Calculated properties

formula, space group, system, theory, remark, result
anatase TiO2 with 1 Lu for Ti and 1 F for O in 8 formula units, -, "lowest arrangement found, stress-free, space group Cmm2", r²SCAN+rVV10, not checked against measurements; 4f levels left out, O weight at the valence band maximum (VBM) 0.94; titanium character of the conduction-band-edge states 0.98
wurtzite AlN, P63mc, "Ta on Al's site, neutral, 2 unpaired electrons, averaged over directions", HSE06 (partly with r²SCAN force constants) + T-matrix and Boltzmann transport, the same calculation in r2SCAN missed its lab check; leaves out scattering by the defect's spin or reorientation, defect density required to reduce the lattice thermal conductivity by 10% at 300 K 1.3e+18 per cm³; defect density required to reduce the lattice thermal conductivity by 50% at 300 K 3.2e+19 per cm³
third intermediate in the aqueous cleavage of the Ge-Si bond of Ge(OH)2F-SiH3 (a cluster model of SiGe) by HF2⁻, -, "3 further explicit waters, etchant at 1 mol/L, associative path; at this point: with the bond broken and a new group on the center", ωB97M-V/SMD//B3LYP-D4, -, IAO charge on the central Ge atom 1.89 e; IAO charge q(Si) of the leaving atom -0.27 e
α-cristobalite SiO2(101) with 4.9 single silanols per nm², -, "reaction O-W(NtBu)2(NMe2)* + H2O → O-W(NtBu)2(OH)* + HNMe2 (co-reactant's ligand exchange; following O-H* + W(NtBu)2(NMe2)2 → O-W(NtBu)2(NMe2)* + HNMe2; the grafted W is bonded to one O of the surface), 1.63 nm² cell", transition-state theory on RPBE//r²SCAN+rVV10, r2SCAN+rVV10 missed its lab check on barriers; the products lie above the transition state, "log rate (base 10, s⁻¹ per free site) with the gas at 1 Torr as the initial state, at 100 °C -6.8; log rate (base 10, s⁻¹ per free site) with the gas at 1 Torr as the initial state, at 200 °C -5.1; log rate (base 10, s⁻¹ per free site) with the gas at 1 Torr as the initial state, at 300 °C -4.1; log rate (base 10, s⁻¹ per free site) with the gas at 1 Torr as the initial state, at 400 °C -3.3; log10 of the rate coefficient in s⁻¹ for crossing the barrier out of the adsorbed state at 100 °C 1.0; log10 of the rate coefficient in s⁻¹ for crossing the barrier out of the adsorbed state at 200 °C 3.3"
Ru atom dissolved interstitially in amorphous Si₄O₅N₂, -, Fermi energy at midgap, r²SCAN+rVV10 on r²SCAN geometries, not checked against measurements; a learned potential made the glass, most stable charge state 0.00 e
amorphous HfO₂ with an unpassivated surface, -, "etch step CHF3(g) → CF2 (near the surface, with no covalent bond to it) + F (on 1 Hf) + H (on 1 O) (CHF3 breaking its C-F bond), 1.19 nm² slab cell", transition-state theory on RPBE//r²SCAN+rVV10, not checked against measurements; one patch of a glass that a learned potential made, "lg(r/s⁻¹) per free surface site at 250 °C, starting from the gas at a pressure of 1 Torr -1.4; lg(r/s⁻¹) per free surface site at 600 °C, starting from the gas at a pressure of 1 Torr 0.2; log10 of the unimolecular rate constant in s⁻¹ at 25 °C, adsorbed state to transition state 5.3; log10 of the unimolecular rate constant in s⁻¹ at 250 °C, adsorbed state to transition state 8.5"
4H-SiC, -, "migration of the ruthenium interstitial, path: the lowest for long-range travel within one plane, charge +2", DFT-PBEsol, a rival form or path lies close; not checked against measurements, "volume of migration, defined as +∂E_m/∂p 5.8 Å³; strain derivative of the migration barrier for biaxial strain in the (001) plane (tensile positive) -74 meV/%; (∂E_m/∂ε)_min over orientations, uniaxial stress along [100], tension positive -62 meV/%; highest change in migration barrier per unit tensile strain over all orientations, uniaxial stress along [100] 12 meV/%"
gas-phase reaction SnCl3(NEt2) → SnHCl3 + EtN=CHMe, -, -, ωB97M-V//PBE0-D3(BJ), not checked against measurements, enthalpy of reaction at 298 K 83.6 kJ/mol; reaction free energy at 298 K and 1 bar 30 kJ/mol; reaction free energy at 500 K and 1 bar -9 kJ/mol; reaction free energy at 700 K and 1 bar -48 kJ/mol
"one Ne atom on free-standing monolayer 1H-WSe2 with two Se vacancies, one in each face and as close as they can be", -, -, transition-state theory on RPBE-D3(0) on r²SCAN+rVV10 geometries, "not checked against measurements; bonds of the sheet break open; new bonds form within the sheet; rough, by a factor of ten or more; no tunnelling", log10 of the permeation rate per pore in s⁻¹ from the gas at 1 bar and 25 °C -84.3; log10 of the permeation rate per pore in s⁻¹ from the gas at 1 bar and 400 °C -33.7
scission of TiI₄* into TiI₃* and I* on γ-TiAl(110) terminated by Al, -, -, harmonic transition-state theory on r²SCAN+rVV10//rev-vdW-DF2, the same calculation in rev-vdW-DF2 missed its lab check on barriers; the energy of spin polarization is rev-vdW-DF2's; DFT didn't follow the whole path; the slab's lower magnetic state isn't used, "300 °C reverse rate constant per site at unit coverages, log10(k/s⁻¹) -2.9; log10 of the probability of reaction per surface impingement from the gas at 300 °C 0.0"
interstitial F at the asymmetric 52.2° grain boundary (3 -4 0)/(2 -11 10) (Σ75) in fcc Cu, -, "site ranked 57 of 62 from the most stable by a learned potential, 1.04 solute atoms per nm²", DFT-PBEsol, not checked against measurements; it moved off that site as it relaxed, E_seg relative to the most stable site in bulk Cu (negative if bound) -1.03 eV
gas-phase reaction CoCp(C2H4)(CO) → CoCp(CO) + C2H4, -, -, PBE0-D3(BJ), this method missed its lab check, bond dissociation energy at 298 K (as an enthalpy) 91.0 kJ/mol; reaction entropy at 298 K and 1 bar 186 J/(mol K)
"hydrogen-terminated Si(001)-2×1 surface, in-plane strain −3.0% (positive = tensile)", -, "reaction SiCl2(g) + H* → SiHCl2* (insertion in a surface bond) at a surface Si atom, in-plane supercell area 2.22 nm²", r²SCAN+rVV10, not checked against measurements, ΔE_ads before reaction (negative if bound) -0.54 eV; reaction energy relative to the separated reactants -1.99 eV
SiGe (F-43m) with Bi on 6.25% of the Si sites (1.5×10²¹ cm⁻³), -, "ordered alloy, periodic array of neutral dopants, at the undoped r2SCAN lattice, no spin-orbit coupling", DFT-r2SCAN, not checked against measurements; the sampled k-points may miss some valleys, "Fermi level position above the CBM (pristine host, same electron density, compensating jellium) 0.361 eV"
GeO₂ with an amorphous structure, -, "reaction Ge-O + H2O → Ge-OH + H-O of one molecule with one Ge-O bond, product structure from scission of a representative 1.76 Å bond in a 126° Ge–O–Ge bridge, target Ge originally bound to 4 O, departing O to 2 Ge", r²SCAN+rVV10, a learned potential made the glass; other bonds change too, partial charge of the attacked germanium from Bader analysis 2.48 e; q_Bader(leaving O) -1.23 e; Bader charge on the O atom of the molecule -1.32 e; Bader charge on the transferred H atom 0.64 e
m-ZrO₂, -, "complex formed by a nitrogen atom occupying an oxygen lattice site and an oxygen monovacancy, charge 0, spin 1/2, on the O site with 4 Zr at a mean 2.21 Å and the O site with 3 Zr at a mean 2.09 Å, about C1 symmetry, nucleus: Zr with 6 O at 2.08 to 2.28 Å and 1 N at 2.21 Å, 6.23 Å from the atom with the most spin", PBEsol on HSE06 geometries, "hardly checked against measurements for such a metal; the orbital term is left out, and may be large; the isotropic part lacks core polarization", ⁹¹Zr anisotropic hyperfine coupling constant b (A∥ = a + 2b) -0.98 MHz